At the r²SCAN level, HfZrMo4 (F-43m) shows a shear modulus of 66 GPa and a Young's modulus of 179 GPa.
At the HSE06 level, La3Ga5HfO14 (P321) shows a calculated band gap Eg of 5.6 eV.
At the r²SCAN level, the (321) face of A15 Nb3Au shows a WF of 3.9 eV.
According to r²SCAN, MgCd2Se2S (Cmc21, no. 36) has a hydrostatic piezoelectric strain constant of 0.2 pC/N, a minimum principal piezoelectric strain coefficient for a field along the polar axis of -3.9 pC/N, a largest shear piezoelectric strain constant of 11.8 pC/N, a largest squared coupling factor of the thickness-shear mode of 3.5 % and a clamped-film sensing figure of merit of 4.2 GV/m.
According to r²SCAN with the gap of HSE06, with independent particles, In2TeS4 (I4/m) has a max. principal optical refractive index extrapolated to zero photon energy of 2.79 and a WDD single-effective-oscillator energy Eo of 4.8 eV.
According to r²SCAN, the (31-1) surface of Sc3Se2S2 (C2/m) has a surface formation energy of 0.5 J/m^2.
According to r²SCAN+rVV10, Ag3Bi4O12 (Im-3) has an atomic volume of 14 Å^3/atom.
At the r²SCANh level, Ba4Ta2O9 (P-62m) shows a calculated band gap Eg of 4.8 eV.
At the r²SCAN level, ScZrN2 (R-3m) shows an atomic volume of 12 Å^3/atom.
At the r²SCAN level, Tb3RhGe3 (C2/m, no. 12) shows an atomic volume of 21 Å^3/atom.
According to r²SCAN+rVV10, MgGa2SiN4 (Pmn21, no. 31) has a calculated density of 4.71 g/cc, an E_hull (compound itself excluded from the hull) of 6 meV atom⁻¹ and an atomization energy per atom of 5.03 eV/atom.
At the r²SCAN level, Mg2CdTe3 (Cc) shows a calculated density of 4.40 g/cc, an E_hull (compound itself excluded from the hull) of 2 meV atom⁻¹ and an atomization energy per atom of 2.78 eV/atom.